Computed values

According to HISS, an N vacancy near the SiO2/Al0.25Ga0.75N interface, polar faces of Al0.25Ga0.75N (5.9 Å into the Al0.25Ga0.75N from interface 2, the N face, (000-1), of Al0.25Ga0.75N against SiO2, at a site bonded to 2 Al + 2 Ga) (remark: one site in one model; the same calculation in HSE06 missed its lab check) has a (+1/0) charge transition level above the VBM of Al0.25Ga0.75N of 3.80 eV and a (0/-1) charge transition level above the VBM of Al0.25Ga0.75N of 3.90 eV.